DFT results

| crystal | space group | system | theory | remark | result | lab value |
|---|---|---|---|---|---|---|
| germanium disulfide | #152 | - | PET-MAD-S 1.6 (machine-learned potential) | - | elastic stiffness constant C44 21.44 GPa; Poisson's ratio (Voigt–Reuss–Hill average) 0.313; longitudinal wave velocity of the polycrystalline aggregate 3.908 km/s; aggregate shear-wave velocity V_S 2.038 km/s; Debye temperature derived from elastic moduli 237.4 K | GeS2 (amorphous): Debye temperature 170 K (low-temperature limit) |
| AlScSi2 | #164 | lattice fixed to that of YAlSi2 | r2SCAN+SOC | - | DOS near E_F (about ±0.2 eV) 0.282 states/eV per atom | - |
| NaNCO | R3m | +2.4% biaxial strain in the (0001) plane, other dimensions held | DFT-PBEsol | - | calculated band-gap energy 4.34 eV | - |
| Zr2TiMoN4 | P2/m | +3% biaxial strain in the (100) plane, other dimensions held | DFT-r2SCAN | - | mean distance to the closest neighbouring atom 2.233 Å; shortest Ti–X distance (X in the first shell) 2.200 Å; maximum first-shell bond length around titanium 2.222 Å | - |
| ordered GeSe0.5Te0.5 | - | 2D sheet | DFT (LDA) | - | conduction band minimum below the vacuum level 3.97 eV | - |
| AlB2-type MgB2 | P6/mmm | - | SCAN | - | DOS near E_F (about ±0.2 eV) 0.220 states/eV per atom; mean magnitude of the group velocity on the Fermi surface 8.630 10⁵ m/s | - |
| MnCa2O3 | #71 | - | DFT-PBEsol | - | net magnetization 0.00 μ_B/atom | - |
| AlCo2Nd2 | #71 | P = 10 GPa | SOGGA | doubtful: the average over energy may be far from the value at the Fermi level itself, and can even change the other way | DOS near E_F (about ±0.2 eV) 2.927 states/eV per atom | - |